1. NaCuCdF6 (space group P-31c, no. 163): r2SCAN shifted to the HSE06 gap long-wavelength refractive index 1.57, electronic contribution to the dielectric constant 2.47, real part of the complex refractive index at 589 nm 1.61, static electronic birefringence 0.050, optical birefringence at 589 nm 0.058, reciprocal dispersive power 22
2. SrPa2Se6 (space group P-31m): r2SCAN+rVV10 average Bader charge of Sr 1.57 e, average Bader charge of Pa 2.19 e, average Bader charge of Se -0.99 e
3. NaPa2UO8 (space group F222, no. 22): HSE06 theoretical E_gap 3.05 eV
4. Ti3In (space group Pm-3m, no. 221): r2SCAN magnetic moment per atom 1.16 Bohr magnetons per atom
5. NbV3Mo2 (space group P4/mmm, no. 123): r2SCAN L* 82, CIELAB red-green coordinate a* -1, yellowness (b*) 4, chroma (C*ab) 4
6. half-Heusler TaIrSn: r2SCAN bulk elastic modulus 198 GPa
7. Na4CeNp3Te8 (space group R-3m): r2SCAN+rVV10 cell volume per atom 32.9 Å3/atom
8. ScMg2Ru (space group Immm, no. 71), Mössbauer hyperfine parameters of 99Ru: r2SCAN Ru IS vs. Ru metal -0.28 mm/s, ruthenium nuclear quadrupole coupling e²Qq 0.81 mm/s, Ru-site Vzz 10.5 ×10²¹ V/m², quadrupole asymmetry parameter for ruthenium 0.14
9. LuIn(BO3)2 (space group R-3, no. 148): r2SCAN theoretical minimum direct energy gap 4.95 eV
10. Ca2Ag5Zn (space group Cmcm): r2SCAN Ca 3d projected DOS at the Fermi level (states/eV per Ca atom) 0.40, Ag 4d projected DOS at the Fermi level (states/eV per Ag atom) 0.032, Zn 3d projected DOS at the Fermi level (states/eV per Zn atom) 0.004
11. Cs4KHg3F12 (space group Im-3m, no. 229): r2SCAN magnetic moment per atom 0.05 Bohr magnetons per atom
12. Ti2PdPtCu2Al2 (space group P-4m2, no. 115): r2SCAN Re(ε) at 633 nm 1.4, imaginary relative permittivity (2nk) at 633 nm 18